Calculated properties

SiO₂(0001) (α-quartz, bare, siloxane termination), reaction WF6 → WF5* + F* (dissociative adsorption), periodic cell with a 1.44 nm² cross section by HSE06-D3(BJ)//r2SCAN+rVV10 with a ωB97M-V cluster correction (remark: not checked against measurements) => adsorption energy before reaction (negative if bound) -0.33 eV
monoclinic hafnium oxide, C dopant on an O site neighboring a La dopant on a Hf site (C_O–La_Hf), O site with 3 Hf ligands, mean bond length 2.08 Å, net spin moment 2 μB when the charge is +1 and 1 μB when it is 0, metastable geometry at charge 0 by HSE06 + one-dimensional multiphonon theory (remark: it has rearranged away from the named sites; one charge is never the lowest (negative U); other routes probably dominate; such values missed their lab check badly, and real capture can be far faster) => direct multiphonon capture cross-section at 300 K (electron capture at charge +1) 7.1e-24 cm², direct multiphonon capture cross-section at 150 K (electron capture at charge +1) 1.5e-24 cm², direct multiphonon capture cross-section at 450 K (electron capture at charge +1) 4.7e-23 cm², direct multiphonon capture coefficient at 300 K (electron capture at charge +1) 6.7e-17 cm³/s, activation energy of the capture cross-section near 300 K (electron capture at charge +1) 0.10 eV